Computed values

| formula | system | functional | remark | transition level ε(0/-) measured down from the CBM [eV] | transition level ε(-/2-) measured down from the CBM [eV] | transition level ε(0/-) measured from the VBM [eV] | transition level ε(-/2-) measured from the VBM [eV] |
|---|---|---|---|---|---|---|---|
| low-density amorphous InGaZnO₄ (mass density 4.75 g/cm³) containing an O_i defect | at a site where it rests at charge 0 as a peroxide ion, with O bonded to Ga at 1.94 Å, Zn at 2.21 Å, and O bonded to Ga at 2.05 Å, In at 2.21 Å | r2SCAN | a learned potential made the glass; not checked against measurements, and a related check on crystals missed; a single hole may be bound too weakly; one site in one model; includes a lasting rearrangement of the glass | 1.07 | 1.11 | 0.52 | 0.47 |